First-principles data

At the ωB97X-D3(BJ) level, gaseous YCl3(CO)⁺ (doublet, cation of: carbonyltrichloroyttrium) shows a center-to-ligand d_min(Y–Cl) of 2.364 Å, a maximum Y–Cl distance (central atom to ligand) of 2.518 Å, a distance between Y and C of 2.681 Å, a min ∠C-Y-Cl of 105 °, a θ_max(C–Y–Cl) of 120 ° and a minimum bond angle θ(Cl–Y–Cl) of 63 °.